Calculations on an O atom (bonded to 2 Ga and 1 Zn; 3.39 Å from the defect) at an O vacancy (charge +2; the missing O was bonded to 1 In, 1 Ga and 2 Zn; nearest metals Ga at 2.5 Å, In at 2.6 Å, Zn at 2.6 Å, Zn at 3.4 Å and Ga at 3.5 Å) in amorphous In-Ga-Zn oxide (In:Ga:Zn = 1:2:1) with DFT-r2SCAN (remark: such values missed their lab check; a learned potential made the glass) yield a quadrupole coupling C_Q of ¹⁷O of 5.97 MHz and a field-gradient asymmetry η of 0.35.
Calculations on a Cu_Ga center in zinc-blende GaP (charge -1, spin 1/2, about C1 symmetry, nucleus: P with 1 Cu at 2.29 Å and 3 Ga at 2.33 to 2.36 Å, 2.29 Å from the atom with the most spin) with DFT-HSE06 (remark: the isotropic part lacks core polarization) yield an isotropic ³¹P hyperfine coupling a of 117 MHz and an axial ³¹P hyperfine coupling b (A∥ = a + 2b) of 39.8 MHz.
Calculations on intact adsorbed GaMe3 on hydroxyl-terminated MgO(111) with 13.1 bridging OH groups per square nanometer (coverage 1.09 per nm²) with r2SCAN on r2SCAN+rVV10 geometries yield a shift of the vacuum level by the adsorbate (relative to the adsorbate-free surface) of 1.61 eV.
Calculations on the gas-phase oxidative addition CuCp + SiH2Cl2 → CuH(SiHCl2)Cp with transition-state theory with Eckart tunneling on ωB97M-V//ωB97X-D3(BJ) (remark: this method missed its lab check on rates; part of the path wasn't followed, so the barrier may be higher; needs a change of spin, so may be far slower; may be far slower at low pressure; a path in another spin may be far faster) yield a log10 of the reaction probability per collision (100 °C, triplet path, high-pressure limit) of -28.7, a log10 of the reaction probability per collision (200 °C, triplet path, high-pressure limit) of -23.4, a log10 of the reaction probability per collision (300 °C, triplet path, high-pressure limit) of -20.0 and a log10 of the reaction probability per collision (400 °C, triplet path, high-pressure limit) of -17.5.
With DFT-r2SCAN, we obtain for vacancy-assisted Mg migration in Ni3Si (Pm-3m) (on Ni's site, paired with a vacancy of Ni) (remark: not checked against measurements; an upper bound; activation energies built on it missed their lab check) a migration barrier (in all three dimensions) of 1.26 eV and a top of the highest hop in which the guest moves (above the lowest guest-vacancy pair) of 0.38 eV.
With r2SCAN+rVV10, we obtain for a surface Ti atom (bonded to 6 O; 1.5 Å below the adsorbate-free surface's top heavy atom) beside intact adsorbed SiH2Cl2 on hydroxylated (001) surface of anatase TiO2 with 4.7 terminal OH groups per nm² (coverage 0.78 per nm²) (remark: the real surface's full reconstruction is left out; partly dissociated, with a bond stretched by over 18%) a shortest bond length Ti-O of 1.80 Å and a longest bond length Ti-O of 2.15 Å.
With r2SCAN+rVV10, we obtain for a zero-bias junction of FE ZrO2(001) (Pca2_1) with N-terminated TiN(111) on both sides (8 cation planes thick, rock-salt TiN strained to fit the film, abrupt single-domain model, polarization counted from cubic fluorite) (remark: not checked against measurements) a lower principal strain of the electrode to fit the film (positive if tensile) of 1.7 % and a higher principal strain of the electrode to fit the film (positive if tensile) of 1.9 %.
Calculations on Co_i in amorphous Zr2Al2O7 (charge +2, Fermi level at mid-gap, mean over cells' lowest sites) with r2SCAN+rVV10 on r2SCAN geometries (remark: not checked against measurements; a learned potential made the glass) yield a solution energy (against bulk Co) of 0.60 eV and a solution energy (against a free Co atom) of -4.30 eV.
With DFT-r2SCAN, we obtain for an In atom (bonded to 6 O at 2.07 to 2.44 Å) in non-crystalline In–Ga–Zn oxide with [In]:[Ga]:[Zn] = 1:1:2 (defect-free, quenched sample 7) (remark: such values missed their lab check, which had only other elements; a learned potential made the glass) a quadrupole coupling C_Q of ¹¹⁵In of 247 MHz and a field-gradient asymmetry η of 0.20.
With r2SCAN on r2SCAN+rVV10 geometries, we obtain for reacted O2 (inserted into a surface Ge-Ge bond) on Ge(100)-(2×1), with one OH and one H on each dimer, and every OH on the same side of the row (coverage 0.78 per nm²) (remark: other products may be lower) a shift of the vacuum level by the adsorbate (relative to the adsorbate-free surface) of 0.15 eV.
Calculations on Hf on Si's site next to interstitial O in β-Si3N4 (P63/m) (charge -1, spin 1/2, about C1 symmetry, nucleus: N with 3 Si at 1.73 to 1.75 Å, 4.84 Å from the atom with the most spin) with DFT-HSE06 (remark: this charge is never the stable one) yield a principal ¹⁴N hyperfine value (smallest in size) of 1.37 MHz, a principal ¹⁴N hyperfine value (middle in size) of 1.40 MHz, a principal ¹⁴N hyperfine value (largest in size) of 5.00 MHz and a core-polarization part of the isotropic ¹⁴N hyperfine coupling of -1.05 MHz.
With LAK with a full core hole on r2SCAN geometries, we obtain for the mean spectrum of 8 random O atoms in amorphous InGaZnO4 generated with a cooling rate of 3 K/ps (defect-free, quenched sample 5, 1 eV broadening, energy scale calibrated to ZnO's measured peak) (remark: not checked against measurements; a learned potential made the glass) a peak cross-section of the O K-edge absorption (the only peak) of 0.95 Mb.
With optB88-vdW//rev-vdW-DF2, we obtain for the Mo3Si(110) surface reaction SiCl2* → SiCl* + Cl* (Si-terminated slab, 14.8 at./nm² of preadsorbed Si) (1.35 nm² cell) (remark: the same calculation in rev-vdW-DF2 missed its lab check on clean surfaces' barriers; an adsorbed state may be short-lived; the layer has a lower arrangement that the search missed) an activation barrier from the adsorbed reactant of 0.52 eV.
Calculations on an O atom (bonded to 1 Ga and 2 Zn; 3.44 Å from the defect) at interstitial H (charge -1; as a hydroxyl; nearest metals Zn at 2.4 Å, Ga at 2.4 Å, Zn at 2.5 Å, Zn at 2.7 Å and Zn at 2.7 Å) in amorphous Ga-Zn oxide (Ga:Zn = 1:5) with HSE06 on r2SCAN geometries (remark: such values missed their lab check; a learned potential made the glass; metals trap two of the electrons, and in HSE06 such forms are almost never as stable as charge +1; includes a lasting rearrangement of the glass) yield a quadrupole coupling C_Q of ¹⁷O of 3.82 MHz.
Calculations on the band of the rock of SiH2 bonded to Cl and Ge (one mode per cell) at the reacting site after the step SiH3Cl(g) → SiH2Cl* + H* (at the two atoms of one dimer (bare Si and bare Ge)) on clean (2 × 1) Si(001) surface (2.4 nm² cell) with rev-vdW-DF2 (remark: the product may have lower forms) yield a harmonic wavenumber of 451 cm-1.
With DFT-HSE06, we obtain for Sc on Hf's site next to Ta on Hf's site in HfO2 (Pca21) (charge -1, spin 1/2, about C1 symmetry, nucleus: Hf with 7 O at 2.04 to 2.23 Å, 3.45 Å from the atom with the most spin) (remark: hardly checked against measurements for such a metal; the electron may be partly the host's own; the isotropic part lacks core polarization) an isotropic ¹⁷⁷Hf hyperfine coupling a of 17.6 MHz and an axial ¹⁷⁷Hf hyperfine coupling b (A∥ = a + 2b) of -0.38 MHz.
Calculations on In-site-doped InSb (F-43m) with 9.0×10²⁰ Be atoms per cm³ (6.25% of that sublattice) (periodic array of neutral dopants, at the undoped r2SCAN+rVV10 lattice, no spin-orbit coupling) with DFT-r2SCAN (remark: not checked against measurements) yield a Fermi level below the valence band edge (undoped host with as many holes in jellium) of 0.305 eV.
Calculations on the etch step HCl(g) → Cl (on 1 Al) + H (on 1 O), with the surface's O-Al and O-Al parted (HCl splitting its H-Cl bond, starting over Al and O) on amorphous Al2O3 with 7.2 F per nm² (1.11 nm² cell) with r2SCAN+rVV10 (remark: not checked against measurements; a surface atom is also pulled from its site; one patch of a glass that a learned potential made; the surface is metastable, as it has a lower form) yield a reaction energy (from the separated reactants to the product) of -1.15 eV.
Calculations on interstitial Zn diffusion in TaN (P-6m2) with PBEsol on r2SCAN geometries (remark: not checked against measurements) yield a migration barrier (within the (001) plane) of 3.02 eV, a upper bound on the migration barrier (in all three dimensions) of 4.58 eV and a solution energy at the highest saddle (against bulk Zn) of 12.48 eV.
Calculations on Al_i in amorphous Ge2As3Se5 (charge +1, mean over cells) with DFT-r2SCAN (remark: a learned potential made the glass; the guest binds to a flaw of the glass in some cells) yield a Bader charge of Al (at the start of migration) of 2.16 e, a net spin moment (at the start of migration) of 0.0 μB, a distance from Al to its nearest atom (at the start of migration) of 2.38 Å and a strain energy of the glass (at the start of migration) of 1.95 eV.
With BEEF-vdW on rescaled rev-vdW-DF2 geometries, we obtain for F in place of one Al atom 2.9 Å below the Al-terminated NiAl(100) surface (F relaxes off the site) (remark: the same calculation in rev-vdW-DF2 missed its lab check on pure metals; the clean slab may be magnetic) a substitution energy (F taken from gaseous HF minus ½ H2, Al returned to solid Al) of 2.65 eV.
With DFT-r2SCAN, we obtain for an In atom (bonded to 5 O at 2.05 to 2.52 Å) in non-crystalline In–Ga–Zn oxide with [In]:[Ga]:[Zn] = 2:3:1 (defect-free, quenched sample 8) (remark: such values missed their lab check, which had only other elements; a learned potential made the glass) a quadrupole coupling C_Q of ¹¹⁵In of 205 MHz and a field-gradient asymmetry η of 0.60.
With DFT-r2SCAN, we obtain for a Ga atom (bonded to 4 O; 3.94 Å from the defect) at interstitial H (charge +1; as a hydroxyl; nearest metals Ga at 2.2 Å, Ga at 2.4 Å, Ga at 2.7 Å, Ga at 2.7 Å and Ga at 2.8 Å) in amorphous InGaO_x (In/Ga = 1/2) (remark: not checked against measurements; a learned potential made the glass; includes a lasting rearrangement of the glass; without the cell's charged background, about 0.2 eV higher per unit of positive charge; with the core hole its sign may differ) an initial-state Ga 1s binding-energy shift (relative to its element's mean in the defect-free film) of 0.40 eV and an initial-state Ga 1s binding-energy shift (relative to the same atom without the defect) of 0.05 eV.
Calculations on antipolar orthorhombic Pbca Hf0.75Zr0.25O2 with 6.25% uncompensated O vacancies on the O sites (stress-free, one quasi-random Hf24Zr8O60 cell) with DFT (LDA) (remark: not checked against measurements) yield an energy relative to the polar Pca21 phase of -20.7 meV per formula unit.